DFT results

Q: What does ωB97M-V//ωB97X-D3(BJ) give for the gas-phase dissociation AsCl2(NCO) → AsCl2 + NCO (remark: not checked against measurements)?
A: The dissociation energy at 0 K is 3.22 eV.

Task: estimate the ωB97M-V//ωB97X-D3(BJ) result for the AsBr2 + Cl channel of gas-phase AsClBr2 dissociation (remark: not checked against measurements).
Answer: dissociation energy at 0 K 3.09 eV

Task: estimate the ωB97M-V//ωB97X-D3(BJ) result for the gas-phase dissociation Li(dmae) → Li + dmae (dmae: 2-dimethylaminoethoxo) (remark: not checked against measurements).
Answer: dissociation energy at 0 K 4.26 eV

Q: What does PBE0-D3(BJ)//ωB97X-D3(BJ) give for the gas-phase dissociation Mn(OAc) → Mn + OAc (remark: not checked against measurements)?
A: The dissociation energy at 0 K is 3.76 eV.

Q: What does CCSD(T)//ωB97X-D3(BJ) give for the RuBr + Cl channel of gas-phase RuClBr dissociation (remark: not checked against measurements)?
A: The dissociation energy at 0 K is 3.95 eV.

Q: What does B2GP-PLYP-D3(BJ)//ωB97X-D3(BJ) give for the gas-phase dissociation AlCpCl2 → AlCl2 + Cp (remark: not checked against measurements)?
A: The dissociation energy at 0 K is 3.40 eV.

Q: What does CCSD(T)//ωB97X-D3(BJ) give for the unimolecular gas-phase decomposition of Ta(NH2)4 to Ta(NH2)3 + NH2 (remark: not checked against measurements)?
A: The dissociation energy at 0 K is 3.85 eV.

Q: What does PBE0-D3(BJ)//ωB97X-D3(BJ) give for the gas-phase dissociation PHEt → PH + C2H5 (remark: not checked against measurements)?
A: The dissociation energy at 0 K is 2.73 eV.

Task: estimate the ωB97M-V//ωB97X-D3(BJ) result for the SiH + H channel of gas-phase SiH2 dissociation (remark: not checked against measurements).
Answer: dissociation energy at 0 K 3.28 eV

Task: estimate the r2SCAN-D4//ωB97X-D3(BJ) result for the gas-phase dissociation BMeBr2 → BMeBr + Br (remark: not checked against measurements).
Answer: dissociation energy at 0 K 4.29 eV

Q: What does B2GP-PLYP-D3(BJ)//ωB97X-D3(BJ) give for the unimolecular gas-phase decomposition of RhBr(CO)2 to RhBr(CO) + CO (remark: not checked against measurements)?
A: The dissociation energy at 0 K is 2.13 eV.

Task: estimate the r2SCAN-D4//ωB97X-D3(BJ) result for the gas-phase dissociation TiCpBr → TiBr + Cp (remark: not checked against measurements).
Answer: dissociation energy at 0 K 4.46 eV

Task: estimate the B2GP-PLYP-D3(BJ)//ωB97X-D3(BJ) result for the Pd + OAc dissociation channel of the isolated Pd(OAc) molecule (remark: not checked against measurements).
Answer: dissociation energy at 0 K 2.78 eV

Task: estimate the r2SCAN-D4//ωB97X-D3(BJ) result for the gas-phase dissociation MnH(CO)5 → Mn(CO)5 + H (remark: not checked against measurements).
Answer: dissociation energy at 0 K 2.74 eV

Q: What does ωB97M-V//ωB97X-D3(BJ) give for the gas-phase dissociation SbCl2Br → SbCl2 + Br (remark: not checked against measurements)?
A: The dissociation energy at 0 K is 2.69 eV.

Q: What does r2SCAN-D4//ωB97X-D3(BJ) give for the gas-phase dissociation RuF3(NH2) → RuF2(NH2) + F (remark: not checked against measurements; a ground state's spin is unsure)?
A: The dissociation energy at 0 K is 4.07 eV.